DFT results

We ran HSE06 (relaxed in HSE06) on Cl_O in amorphous In-Ga-Zn-O (In:Ga:Zn = 10:1:1) (remark: a learned potential made the glass; not checked against measurements; the sites that gave a value needn't be typical) and found that its site-to-site standard deviation of the oxygen vacancy filling energy (from ½Cl₂, charge 0 → +1, E_F at the conduction band minimum) is 0.94 eV and its site-to-site standard deviation of the oxygen vacancy filling energy (from ½Cl₂, charge +2 → +1, E_F at the conduction band minimum) is 0.29 eV.

We ran HSE06 (relaxed in HSE06) on F_O in amorphous In-Ga-Zn-O (In:Ga:Zn = 1:3:6) (remark: a learned potential made the glass; not checked against measurements) and found that its site-to-site standard deviation of the oxygen vacancy filling energy (from ½F₂, charge 0 → +1, E_F at the conduction band minimum) is 0.37 eV.

We ran HISS on F_O in amorphous Ga-Zn oxide (Ga:Zn = 1:2) (remark: a learned potential made the glass; not checked against measurements) and found that its site-to-site standard deviation of the oxygen vacancy filling energy (from ½F₂, charge 0 → +1, E_F at the conduction band minimum) is 0.41 eV and its site-to-site standard deviation of the oxygen vacancy filling energy (from ½F₂, charge +2 → +1, E_F at the conduction band minimum) is 0.48 eV.

When N_O in amorphous Ga-Zn oxide (Ga:Zn = 5:1) is calculated with HSE06 (relaxed in HSE06) (remark: a learned potential made the glass; not checked against measurements, and a related check on crystals missed), the site-to-site standard deviation of the oxygen vacancy filling energy (from ½N₂, charge 0 → -1, E_F at the conduction band minimum) is 0.42 eV.